Task: estimate the r²SCAN+U result for BaNi2Sn2O7 (space group I4/mmm, no. 139) (T = 300 K).
Answer: κ_lat (a axis) 7.1 W/m·K, lattice contribution to the b-axis thermal conductivity 7.1 W/m·K and lattice part of the thermal conductivity along c 4.1 W/m·K

Task: estimate the r²SCAN+rVV10 result for Ag2BeSiTe4 (space group I-4, no. 82) (T = 300 K).
Answer: κ_lat (a axis) 1.6 W/m·K, lattice contribution to the b-axis thermal conductivity 1.6 W/m·K and lattice part of the thermal conductivity along c 1.3 W/m·K

Q: What does r²SCAN+U give for hexagonal TlNiF3 (space group P63/mmc, no. 194) (T = 300 K)?
A: The κ_lat (a axis) is 1.5 W/m·K, the lattice contribution to the b-axis thermal conductivity is 1.5 W/m·K and the lattice part of the thermal conductivity along c is 1.8 W/m·K.

Task: estimate the r2SCAN result for X2-Er2SiO5 (space group C2/c) (at 600 K).
Answer: lattice component of thermal conductivity (κ_l) 2.1 W/m·K, κ_L (isotopically pure) 2.1 W/m·K, lattice thermal conductivity κ_L for 100 nm grains 1.7 W/m·K, lattice contribution to the thermal diffusivity 0.72 mm²/s, heat capacity at constant volume (C_v) 2.88 MJ/(m³ K) and anharmonic phonon line width in % of frequency (heat-capacity-weighted average) 3.9

Task: estimate the r²SCAN+rVV10 result for CrSeS (space group P63mc) (at 600 K).
Answer: lattice component of thermal conductivity (κ_l) 14 W/m·K, κ_L (isotopically pure) 15 W/m·K, lattice thermal conductivity κ_L for 100 nm grains 9.0 W/m·K, lattice contribution to the thermal diffusivity 6.6 mm²/s, heat capacity at constant volume (C_v) 2.16 MJ/(m³ K) and anharmonic phonon line width in % of frequency (heat-capacity-weighted average) 1.1

Q: What does r²SCAN+rVV10 give for Ba2Ca2As2O (space group I4/mmm, no. 139) (T = 300 K)?
A: The lattice component of thermal conductivity (κ_l) is 3.7 W/m·K, the κ_L (isotopically pure) is 3.7 W/m·K, the lattice thermal conductivity κ_L for 100 nm grains is 2.4 W/m·K, the lattice contribution to the thermal diffusivity is 2.5 mm²/s, the heat capacity at constant volume (C_v) is 1.47 MJ/(m³ K) and the anharmonic phonon line width in % of frequency (heat-capacity-weighted average) is 1.8.

Task: estimate the r²SCAN+U result for CoPtIrO6 (space group P-31c, no. 163) (T = 600 K).
Answer: lattice component of thermal conductivity (κ_l) 4.9 W/m·K, κ_L (isotopically pure) 4.9 W/m·K, lattice thermal conductivity κ_L for 100 nm grains 4.0 W/m·K, lattice contribution to the thermal diffusivity 1.4 mm²/s, heat capacity at constant volume (C_v) 3.50 MJ/(m³ K) and anharmonic phonon line width in % of frequency (heat-capacity-weighted average) 2.1

Task: estimate the r²SCAN+U result for maricite-type NaFePO4 (T = 300 K).
Answer: κ_lat (a axis) 1.9 W/m·K, lattice contribution to the b-axis thermal conductivity 1.8 W/m·K and lattice part of the thermal conductivity along c 1.7 W/m·K

Task: estimate the r²SCAN+rVV10 result for Ba2Ca2BiAsO (space group I4mm, no. 107) (T = 600 K).
Answer: κ_lat (a axis) 1.6 W/m·K, lattice contribution to the b-axis thermal conductivity 1.6 W/m·K and lattice part of the thermal conductivity along c 0.71 W/m·K

Task: estimate the r2SCAN result for Ba4PtTi2O10 (space group Cmce, no. 64) (T = 300 K).
Answer: lattice component of thermal conductivity (κ_l) 1.9 W/m·K, κ_L (isotopically pure) 1.9 W/m·K, lattice thermal conductivity κ_L for 100 nm grains 1.6 W/m·K, lattice contribution to the thermal diffusivity 0.84 mm²/s, heat capacity at constant volume (C_v) 2.25 MJ/(m³ K) and anharmonic phonon line width in % of frequency (heat-capacity-weighted average) 2.8

Task: estimate the r²SCAN+rVV10 result for K2AgAuTe2 (space group P-6m2) (at 300 K).
Answer: κ_lat (a axis) 1.4 W/m·K, lattice contribution to the b-axis thermal conductivity 1.4 W/m·K and lattice part of the thermal conductivity along c 0.58 W/m·K

Task: estimate the r²SCAN+rVV10 result for defect chalcopyrite CdIn2Te4 (T = 600 K).
Answer: lattice component of thermal conductivity (κ_l) 1.2 W/m·K, κ_L (isotopically pure) 1.2 W/m·K, lattice thermal conductivity κ_L for 100 nm grains 0.91 W/m·K, lattice contribution to the thermal diffusivity 1.0 mm²/s, heat capacity at constant volume (C_v) 1.17 MJ/(m³ K) and anharmonic phonon line width in % of frequency (heat-capacity-weighted average) 3.1

Task: estimate the r2SCAN result for Ba2Ag(BO3)2 (space group C2/m, no. 12) (T = 300 K).
Answer: κ_lat (a axis) 1.8 W/m·K, lattice contribution to the b-axis thermal conductivity 3.9 W/m·K and lattice part of the thermal conductivity along c 3.0 W/m·K

Q: What does r²SCAN+rVV10 give for Ba2AlGeP (space group P21/m, no. 11) (T = 300 K)?
A: The lattice component of thermal conductivity (κ_l) is 2.3 W/m·K, the κ_L (isotopically pure) is 2.3 W/m·K, the lattice thermal conductivity κ_L for 100 nm grains is 1.6 W/m·K, the lattice contribution to the thermal diffusivity is 1.9 mm²/s, the heat capacity at constant volume (C_v) is 1.20 MJ/(m³ K) and the anharmonic phonon line width in % of frequency (heat-capacity-weighted average) is 1.6.

Q: What does r2SCAN give for La2GeO4(CO3) (space group P-1, no. 2) (T = 300 K)?
A: The lattice component of thermal conductivity (κ_l) is 2.3 W/m·K, the κ_L (isotopically pure) is 2.3 W/m·K, the lattice thermal conductivity κ_L for 100 nm grains is 1.9 W/m·K, the lattice contribution to the thermal diffusivity is 1.0 mm²/s, the heat capacity at constant volume (C_v) is 2.21 MJ/(m³ K) and the anharmonic phonon line width in % of frequency (heat-capacity-weighted average) is 2.6.

Task: estimate the r2SCAN result for breyite (CaSiO3) (space group P-1) (at 600 K).
Answer: lattice component of thermal conductivity (κ_l) 1.9 W/m·K, κ_L (isotopically pure) 1.9 W/m·K, lattice thermal conductivity κ_L for 100 nm grains 1.7 W/m·K, lattice contribution to the thermal diffusivity 0.64 mm²/s, heat capacity at constant volume (C_v) 2.91 MJ/(m³ K) and anharmonic phonon line width in % of frequency (heat-capacity-weighted average) 4.2